Calculations on monoclinic Pb₃SnSe₃S in Cm with PBEsol yield a volume of 27.1 Å³/atom.

Calculations on β-MoGe₂ with PBEsol+DMFT yield a largest lasting moment of a d shell in the paramagnet of 0.000 μB, a largest instantaneous moment of a d shell of 1.712 μB and a mass enhancement of the quasiparticles of 1.070.

Calculations on cubic AlAs (+0.75% equibiaxial strain in (110)) with PET-OMat-S (machine-learned potential) yield an energy relative to the unstrained cell of 1.215 meV/atom and a mean in-plane stress, positive in tension of 1.076 GPa.

Calculations on Ta2Ti3Mn in R-3m with r²SCAN yield a lowest optical phonon at the zone centre (negative if imaginary) of 119.5 cm⁻¹.